DFT results

According to SCAN, Ca3SiO (space group Pm-3m) has a formation energy of -1.65 eV/atom.
At the r²SCAN+rVV10 level, ScPd2Ga4 (space group R-3m, #166) shows a formation energy of -0.64 eV/atom.
At the PET-OMat-S (machine-learned potential) level, Hf3Zr3PtSb2 (space group P-62m, #189) shows a formation energy of -0.68 eV/atom.
According to PET-OMat-S (machine-learned potential), BaWP3 (space group C2/m, #12) has a formation energy of -0.37 eV/atom.
According to LDA, UFeS3 (space group Cmcm, #63) has a formation energy of -1.13 eV/atom.
At the LDA level, Fe10Ga5Si (space group Immm, #71) (remark: doubtful: it includes the strain energy of another functional's geometry) shows a formation energy of -0.21 eV/atom.
At the PBEsol level, MnNi7 (space group P-6m2, #187) shows a formation energy of -0.02 eV/atom.
At the PBEsol level, Zr4CrMn3 (space group P4/mmm, #123) (remark: doubtful) shows a formation energy of 0.02 eV/atom.
At the HSE06 level, Ca2ZnGe (space group Fm-3m, #225) shows a formation energy of -0.44 eV/atom.
At the LDA level, KNaLiAg3P2 (space group R3m, #160) (remark: doubtful: it includes the strain energy of another functional's geometry) shows a formation energy of -0.29 eV/atom.
According to HSE06, NaNiTl2F6 (space group I4/mmm, #139) (remark: doubtful: it includes the strain energy of another functional's geometry) has a formation energy of -2.13 eV/atom.
According to PBEsol, GaSnBi (space group I4mm, #107) has a formation energy of 0.05 eV/atom.